Calculated properties

When CoZnAl (F-43m) is calculated with PBEsol, the lowest optical phonon at the zone centre (negative if imaginary) is 216.9 cm⁻¹.